## ordered Hf₀.₅Zr₀.₅O₂ (space group Pc), complex formed by Mg on the Hf site and an O vacancy defect, polar orthorhombic phase, Hf and Zr in alternate (001) planes, charge +1, spin 1/2, on the O site with 2 Hf and 1 Zr at a mean 2.11 Å, about C1 symmetry, nucleus: O with 1 Mg at 2.06 Å, 2 Zr at 2.10 to 2.23 Å and 1 Hf at 2.21 Å, 2.84 Å from the atom with the most spin
DFT-HSE06 results
remark: this charge is never the stable one
isotropic hyperfine parameter a for ¹⁷O: -4.23 MHz
uniaxial hyperfine constant b of the oxygen-17 nucleus (A∥ = a + 2b): -3.79 MHz
CQ(¹⁷O): 1.12 MHz
asymmetry parameter η: 0.89
site spin magnetisation (Voronoi-cell integration): 0.020 electrons
Ns↑ − Ns↓ in the atom's PAW sphere: 0.001 electrons

## O vacancy with Mg in place of Hf beside it near the interface of amorphous HfO2 on amorphous SiO2, a-HfO₂ side of interface 1, d = 1.2 Å
HISS results
remark: one site in one model; shallow levels aren't counted; a nearby site is lower; a lower state of another sort isn't counted
stable charge state at the a-HfO₂ VBM: 1 e
stable charge state with the Fermi level at the conduction band minimum of a-HfO₂: -2 e

## substrate-free (001) film of beta-Ga₂O₃ (C2/m) made up of 3 cationic layers, indices in the a, b, c = 12.2, 3.0, 5.8 Å setting, adsorbate-free
r2SCAN+rVV10 results
remark: not checked against measurements; it may have no barrier to the lower form; only metastable
effective coordination number in cation layer 3, counted from the surface with the higher vacuum level: 4.0

## F_O in amorphous In-Ga-Zn-O (In:Ga:Zn = 2:3:1), O site with d(O–Ga) = 1.83 Å and d(O–In) = 2.01, 2.33 Å in the defect-free cell
HSE06 (relaxed in HSE06) results
remark: a learned potential made the glass; not checked against measurements; one site in one model
Fermi level, counted upwards from the conduction band minimum, at which the ion takes two electrons and parts into a neutral O vacancy and a distant ion (charge +1): -0.20 eV